DFT results

Task: estimate the RPBE//r2SCAN+rVV10 result for the etch step (*Si)(*SiH)Si(OH)2 + H2O(g) → (*SiH)Si(OH)3 + *SiH (H2O breaking the Si-Si back bond; once the site has reacted with 1 H2O) on Si(110) with a single hydrogen atom chemisorbed on each first-layer silicon atom (A_cell = 1.25 nm²) (remark: r2SCAN+rVV10 missed its lab check on barriers).
Answer: activation energy E_a with respect to the adsorbed reactant state 1.23 eV, transition-state energy relative to the separated reactants 1.03 eV, back-reaction barrier 2.49 eV and E_a,overall (largest value of later-state energy minus earlier-state energy) 1.23 eV

Q: What does r2SCAN+rVV10 give for the etch step (*N)2Si(OH)2 + H2O(g) + H2O(g) → (*N)Si(OH)3 + *NH + H2O(g) (H2O breaking the Si-N back bond, with a second H2O as the proton's relay; once the site has reacted with 1 H2O) on NH₂/NH-terminated a-Si₃N₄ (4.3 NH₂ nm⁻², 4.3 NH nm⁻²) (cleavage of the 1.75 Å bond of the Si initially coordinated by O at 1.63 and 1.66 Å and N at 1.75 and 1.79 Å, cell area 1.16 nm²) (remark: this method missed its lab check on barriers; its edge-sharing tetrahedra may be unusually reactive; one patch of a glass that a learned potential made; one site of one small amorphous model; the surface is metastable, as it has a lower form)?
A: The activation energy E_a with respect to the adsorbed reactant state is 1.88 eV, the transition-state energy relative to the separated reactants is 0.58 eV and the reverse activation barrier with respect to the adsorbed final state is 0.55 eV.

Q: What does ωB97M-V//r2SCAN+rVV10 give for the reaction Ge-H* + SiH(NMe2)3 → Ge-SiH(NMe2)2* + HNMe2 (ligand exchange on a hydrogen-ended surface) on Ge(100) (2×1) surface with two H per dimer, one on each dimer atom (in-plane supercell area 1.28 nm²) (remark: not checked against measurements)?
A: The energy barrier measured from the adsorbed state is 0.91 eV, the transition-state energy relative to the separated reactants is 0.22 eV and the E_b,rev referenced to the adsorbed products is 0.26 eV.

Task: estimate the r2SCAN+rVV10 result for the reaction OH* + NH3 → NH2* + H2O (surface group's replacement) on OH-terminated α-cristobalite SiO₂(101) with 4.9 OH nm⁻² as single silanols (A_cell = 1.63 nm²) (remark: not checked against measurements; a higher saddle may lie on the way).
Answer: reaction barrier with respect to the adsorbed initial state 1.70 eV, transition-state energy relative to the separated reactants 0.97 eV and reverse activation barrier E_a,r with respect to the adsorbed products 1.26 eV

Task: estimate the rev-vdW-DF2//r2SCAN+rVV10 result for the reaction AlMe3 → AlMe2* + Me* (dissociative adsorption) on clean Nb(110) (in-plane supercell area 1.23 nm²) (remark: r2SCAN+rVV10 missed its lab check on barriers).
Answer: energy barrier measured from the adsorbed state 0.07 eV, transition-state energy relative to the separated reactants -1.84 eV and reverse barrier height E_b,rev 0.50 eV

Q: What does ωB97M-V//r2SCAN+rVV10 give for the etch step *TiF + HF(g) → *TiF-F + H (on 1 O) (HF splitting its H-F bond) on anatase TiO₂(001) fluorinated with 4.7 terminal F nm⁻² (1.28 nm² slab cell) (remark: not checked against measurements; a higher saddle may lie on the way; the saddle covers only a later part of the step)?
A: The energy barrier from the adsorbed state is 0.39 eV, the transition-state energy relative to the separated reactants is -0.15 eV and the overall barrier height, max(E_j − E_i) for state j after state i is 0.39 eV.

Task: estimate the r2SCAN+rVV10 result for the reaction Ga(C2H5)3(g) → Ga(C2H5)2* + C2H5* (dissociative adsorption; Ga(C2H5)2 goes to the As atom and C2H5 to the Ga atom) at two bonded surface atoms (bare Ga and bare As) on clean GaAs(110) (1.35 nm² cell) (remark: this method missed its lab check on barriers; no saddle was found; the barrier from the intact adsorbed state is unknown).
Answer: activation energy from the start of the reaction path 0.00 eV

Q: What does r2SCAN on r2SCAN+rVV10 geometries give for the reaction Nb-O + H2S → Nb-SH + H-O of one molecule with one Nb-O bond in Nb₂O₅ with an amorphous structure (scission of a representative 2.01 Å bond, with 5 O around the attacked niobium and 2 Nb subtending 141° at the leaving oxygen) (remark: barely checked against measurements; a learned potential made the glass; other bonds change too; probably about 0.2 eV too low, to judge by coupled cluster on molecules; the search is unsure in glasses with a metal; includes the molecule's move from another atom, where it may react more easily; the attacked bond doesn't fully break)?
A: The ΔE‡ relative to the molecule's lowest minimum beside the bond is 1.03 eV.

Q: What does r2SCAN+rVV10 give for the reaction AsH3(g) → AsH2* + H* (dissociative adsorption; AsH2 goes to the In atom and H to the Sb atom) at two bonded surface atoms (bare In and bare Sb) on clean (110) surface of InSb (in-plane supercell area 1.80 nm²) (remark: this method missed its lab check on barriers)?
A: The energy barrier measured from the adsorbed state is 1.20 eV, the transition-state energy relative to the separated reactants is 0.66 eV and the reverse barrier height E_b,rev is 0.82 eV.

Q: What does RPBE//r2SCAN+rVV10 give for the etch step *RuF4 + *F → RuF5(g) (the Ru is an adatom, and takes F from the terrace) on Ru(101̄0) with a terrace F density of 1.1 per nm² (0.92 nm² slab cell) (remark: not checked against measurements; its electronic state is in doubt; other bonds change too; r2SCAN+rVV10's magnetism here may be an artefact)?
A: The activation energy from the initial state is 0.97 eV and the reverse barrier height referenced to the adsorbed products is 0.82 eV.

Q: What does RPBE//r2SCAN+rVV10 give for the reaction C2H5* → H* + C2H4(g) (β-hydride elimination; the group's β H atom goes to a surface Al atom that is two bonds from its site) at two neighbouring top atoms (Al-C2H5 and Al-H) on otherwise H-terminated AlN(0001) (0.75 ML H coverage, 1.00 nm² surface cell) (remark: not checked against measurements)?
A: The activation energy is 0.92 eV, the E_b,rev referenced to the adsorbed products is 0.01 eV and the overall energy barrier including desorption (largest rise from any state to a later one) is 1.22 eV.

Task: estimate the RPBE//r2SCAN+rVV10 result for the etch step (*O)2Si(OH)2 + H2O(g) + H2O(g) → (*O)Si(OH)3 + *OH + H2O(g) (H2O breaking the Si-O back bond, with a second H2O as the proton's relay; once the site has reacted with 1 H2O) on amorphous Si₂N₂O with 1.7 × 10¹⁴ NH₂/cm², 3.4 × 10¹⁴ OH/cm² and 3.4 × 10¹⁴ NH/cm² (at the Si atom initially coordinated to four O atoms at 1.61, 1.62, 1.64 and 1.65 Å, breaking the 1.65 Å bond, 1.18 nm² supercell) (remark: r2SCAN+rVV10 missed its lab check on barriers; a higher saddle may lie on the way; its edge-sharing tetrahedra may be unusually reactive; one patch of a glass that a learned potential made; one site of one small amorphous model; the reference surface relaxed to a lower form; the surface is metastable, as it has a lower form).
Answer: activation energy E_a with respect to the adsorbed reactant state 1.74 eV, transition-state energy relative to the separated reactants 0.72 eV and reverse activation barrier with respect to the adsorbed final state 1.39 eV

Q: What does ωB97M-V//r2SCAN+rVV10 give for the ligand transfer F* + HCl → Cl* + HF, which hands Cl to a top Sc atom (originally bonded to 6 F) on hexacoordinate site on the (100) face of ScF₃ (1.62 nm² slab cell) (remark: r2SCAN+rVV10 missed its lab check on barriers; a barrierless path may exist; a higher saddle may lie on the way; a lower path may exist)?
A: The energy barrier from the adsorbed state is 0.11 eV, the transition-state energy relative to the separated reactants is -0.30 eV and the reverse barrier height referenced to the adsorbed products is 0.75 eV.

Q: What does PBE0-D3(BJ) on r2SCAN+rVV10 geometries give for the reaction Al-O + CH3OH → Al-OCH3 + H-O of one molecule with one Al-O bond in LaAlO₃ with an amorphous structure (one typical site, d(Al–O) = 1.75 Å, ∠Al–O–X = 85°, 121° and 126° to this bond, attacked Al coordination 4 O, leaving O coordination 2 Al + 2 La) (remark: barely checked against measurements; a learned potential made the glass; other bonds change too; probably about 0.2 eV too low, to judge by coupled cluster on molecules; the search is unsure in glasses with a metal; includes the molecule's move from another atom, where it may react more easily; the attacked bond doesn't fully break; a higher saddle may lie on the way)?
A: The ΔE‡ relative to the molecule's lowest minimum beside the bond is 0.65 eV.

Task: estimate the RPBE//r2SCAN+rVV10 result for the reaction SiH2Cl* → SiHCl* + H* (decomposition of an adsorbed fragment; the group's H moves to a surface Si atom that is three or more bonds from its site, and its Si atom bonds to a surface Si atom that is two bonds from its site) at the two atoms of one dimer (Si-SiH2Cl and Si-Cl) on otherwise clean Si(001)-2×1, with one Ge atom just under the site (2.36 nm² cell) (remark: r2SCAN+rVV10 missed its lab check on barriers; a bare dimer is flat rather than buckled in some state; a spin crossing wasn't calculated; the reference surface relaxed to a lower form).
Answer: activation energy 1.07 eV

Task: estimate the RPBE//r2SCAN+rVV10 result for the reaction GeH3SiH3(g) + H* → GeH3* + SiH4(g) (exchange with a surface group; the two bonds swap partners) at a surface Sn atom next to Ge on H-covered Ge(001)-2×1 (2.56 nm² cell) (remark: not checked against measurements).
Answer: energy barrier measured from the adsorbed state 1.38 eV, transition-state energy relative to the separated reactants 1.72 eV and overall energy barrier including desorption (largest rise from any state to a later one) 1.72 eV

Task: estimate the RPBE//r2SCAN+rVV10 result for the reaction Zn(C2H5)2(g) + H* → ZnC2H5* + C2H6(g) (exchange with a surface group; the molecule's C atom bonds to the surface group's H atom, and the rest of the molecule stays on the surface) at a surface N atom on H-covered GaN(000-1) (H on three top atoms in four, 1.05 nm² cell) (remark: not checked against measurements).
Answer: energy barrier measured from the adsorbed state 1.13 eV, transition-state energy relative to the separated reactants 1.19 eV, E_b,rev referenced to the adsorbed products 1.25 eV and overall energy barrier including desorption (largest rise from any state to a later one) 1.19 eV

Q: What does r2SCAN+rVV10 give for the reaction CH3* + H* → CH4(g) (recombinative desorption) at a threefold atom at the trench's edge and the dimer atom that it bears (In-CH3 and As-H) on InAs (001) (beta2(2x4) reconstruction, otherwise clean) (in-plane supercell area 2.96 nm²) (remark: this method missed its lab check on barriers; a higher saddle may lie on the way)?
A: The activation energy is 1.63 eV and the E_b,rev referenced to the adsorbed products is 2.17 eV.

Q: What does r2SCAN+rVV10 give for the etch step SF6(g) → F (on 2 Zr) + SF5 (on 1 O and 1 Zr) (SF6 breaking its S-F bond) on bare m-ZrO₂(001) surface (1.07 nm² slab cell) (remark: not checked against measurements; a lower path may exist; the surface is metastable, as it has a lower form)?
A: The energy barrier from the adsorbed state is 1.17 eV, the transition-state energy relative to the separated reactants is 0.73 eV, the transition-state energy relative to the final state, E_TS − E_FS is 4.02 eV and the overall barrier height, max(E_j − E_i) for state j after state i is 1.17 eV.

Task: estimate the HSE06-D3(BJ)//r2SCAN+rVV10 result for the etch step (*Cl)2(*O)2(*OH)3YCl → the surface without it + YCl3(g) (YCl3 leaving; once the site has reacted with 3 HCl) on clean bixbyite Y₂O₃(111) surface (A_cell = 1.94 nm²) (remark: not checked against measurements; it's only for a move to another site; the saddle may be that of another motion).
Answer: activation energy 2.29 eV, reverse activation barrier with respect to the adsorbed final state 0.64 eV and overall energy barrier (largest increase from any state to a subsequent one, including desorption) 5.76 eV

Task: estimate the rev-vdW-DF2//r2SCAN+rVV10 result for the reaction Ga (adatom) + As (top layer) → Ga (top layer) + As (adatom) (an adatom's exchange into the top layer) on clean Si(001)-2×1, with its top layer of As (2.36 nm² cell) (remark: not checked against measurements).
Answer: activation energy 1.49 eV and reverse barrier height E_b,rev 1.03 eV

Q: What does HSE06-D3(BJ)//r2SCAN+rVV10 give for the etch step *Zn + *SH + HF(g) + HF(g) → *Zn-F + HF(g) + H2S(g) (HF turning SH into H2S, with a second HF as the proton's relay) on cubic (zinc-blende) ZnS(110) with one H₂S per top Zn, 1/3 dissociated as SH + H (1.22 nm² slab cell) (remark: not checked against measurements; a lower path may exist; the products lie above the transition state; the reference surface relaxed to a lower form; the saddle covers only part of the step)?
A: The energy barrier from the adsorbed state is 0.92 eV and the transition-state energy relative to the separated reactants is 0.00 eV.

Task: estimate the HSE06-D3(BJ)//r2SCAN+rVV10 result for the etch step (*C)2(*CH)CH + HCl(g) → (*C)2CHCl + *CH2 (HCl breaking the C-C dimer bond) on diamond(100)-(2×1) with 1 H per dimer carbon (2 per dimer) (A_cell = 1.01 nm²) (remark: r2SCAN+rVV10 missed its lab check on barriers; a higher saddle may lie on the way; the saddle covers only a later part of the step).
Answer: activation energy E_a with respect to the adsorbed reactant state 2.19 eV, transition-state energy relative to the separated reactants 2.02 eV and E_a,overall (largest value of later-state energy minus earlier-state energy) 2.19 eV

Q: What does rev-vdW-DF2 on r2SCAN+rVV10 geometries give for the reaction S-S + HBr → S-Br + H-S of one molecule with one S-S bond in GeS₂ with an amorphous structure (at the bond with the lowest TS energy found) (remark: barely checked against measurements; a learned potential made the glass; probably about 0.2 eV too low, to judge by coupled cluster on molecules)?
A: The ΔE‡ relative to the molecule's lowest minimum beside the bond is 0.94 eV.

Q: What does rev-vdW-DF2//r2SCAN+rVV10 give for the ligand transfer F* + Zn(C2H5)2 → C2H5* + ZnF(C2H5), which hands C2H5 to the added Zr atom (originally bonded to 6 F) on β-ZrF₄(100) slab with one ZrF₄ unit added (1.54 nm² slab cell) (remark: r2SCAN+rVV10 missed its lab check on barriers; a lower path may exist)?
A: The energy barrier from the adsorbed state is 0.35 eV, the transition-state energy relative to the separated reactants is -0.19 eV and the reverse barrier height referenced to the adsorbed products is 0.19 eV.

Task: estimate the rev-vdW-DF2//r2SCAN+rVV10 result for the reaction O-In(acac)2* + H2O → O-In(OH)(acac)* + Hacac (co-reactant's ligand exchange; following O-H* + In(acac)3 → O-In(acac)2* + Hacac; the grafted In is bonded to one O and two OH of the surface) on β-phase Ga₂O₃(010) surface after hydroxylation, with areal densities of 5.8 nm⁻² for terminal OH and 5.8 nm⁻² for bridging OH (in-plane supercell area 1.37 nm²) (remark: r2SCAN+rVV10 missed its lab check on barriers; a higher saddle may lie on the way; a lower path may exist; the barrier may be largely the molecule's release from another site; the reference surface relaxed to a lower form).
Answer: activation barrier, largest rise from a minimum to a saddle 1.56 eV, transition-state energy relative to the separated reactants 0.60 eV and reverse barrier from an intermediate 0.45 eV

Task: estimate the RPBE//r2SCAN+rVV10 result for the ligand transfer F* + Si(CH3)3(NMe2) → NMe2* + SiF(CH3)3, which hands NMe2 to a top Mg atom (originally bonded to 5 F) on MgF₂ (110) surface (1.58 nm² slab cell) (remark: r2SCAN+rVV10 missed its lab check on barriers).
Answer: energy barrier from the adsorbed state 1.87 eV, transition-state energy relative to the separated reactants 2.13 eV, reverse barrier height referenced to the adsorbed products 0.13 eV and overall barrier including desorption (largest rise from any state to a later one) 2.13 eV

Q: What does r2SCAN+rVV10 give for the reaction OH* → O* + H* (decomposition of an adsorbed fragment; the group's H moves to a surface N atom that is three or more bonds from its site, and its O atom bonds to a surface In atom that is two bonds from its site) at two bonded surface atoms (In-OH and N-H) on otherwise clean InN(11-20) (1.40 nm² cell) (remark: this method missed its lab check on barriers; the reference surface relaxed to a lower form)?
A: The activation energy is 0.75 eV and the reverse barrier height E_b,rev is 0.25 eV.

Task: estimate the r2SCAN+rVV10 result for the reaction O-H* + In(acac)3 → O-In(acac)2* + Hacac (first ligand exchange) on hydroxylated rutile SnO₂(110) with terminal OH at 4.7 nm⁻² and bridging OH at 4.7 nm⁻² (in-plane supercell area 1.29 nm²) (remark: this method missed its lab check on barriers; crowded by its periodic images; sensitive to the slab's thickness; the saddle may be that of another motion).
Answer: energy barrier measured from the adsorbed state 0.21 eV, transition-state energy relative to the separated reactants -1.31 eV and reverse barrier from an intermediate 0.14 eV

Task: estimate the r2SCAN on r2SCAN+rVV10 geometries result for the reaction Si-O + NH3 → Si-NH2 + H-O of one molecule with one Si-O bond in TiSi₂O₆ with an amorphous structure (scission of a representative 1.63 Å bond, with 4 O around the attacked silicon and 2 Si subtending 126° at the leaving oxygen) (remark: barely checked against measurements; a learned potential made the glass; other bonds change too; probably about 0.2 eV too low, to judge by coupled cluster on molecules; the search is unsure in glasses with a metal; includes the molecule's move from another atom, where it may react more easily).
Answer: ΔE‡ relative to the molecule's lowest minimum beside the bond 2.37 eV

Q: What does r2SCAN+rVV10 give for the ligand transfer F* + Htfac → tfac* + HF (tfac = trifluoroacetylacetonate), which hands tfac to a top Li atom (originally bonded to 5 F) on LiF (100) surface (1.18 nm² slab cell) (remark: this method missed its lab check on barriers; a higher saddle may lie on the way; a lower path may exist; the barrier may be largely the molecule's release from another site; the saddle may be that of another motion)?
A: The energy barrier from the adsorbed state is 1.96 eV, the transition-state energy relative to the separated reactants is 1.21 eV and the reverse barrier height referenced to the adsorbed products is 0.16 eV.

Q: What does r2SCAN+rVV10 give for the reaction Ga(C2H5)2* → GaC2H5* + H* + C2H4(g) (β-hydride elimination; the group's β H atom goes to a surface Al atom that is three or more bonds from its site) at two bonded surface atoms (Al-H and As-Ga(C2H5)2) on otherwise clean AlAs(110) (1.36 nm² cell) (remark: not checked against measurements)?
A: The activation energy is 1.25 eV, the E_b,rev referenced to the adsorbed products is 0.54 eV and the overall energy barrier including desorption (largest rise from any state to a later one) is 1.36 eV.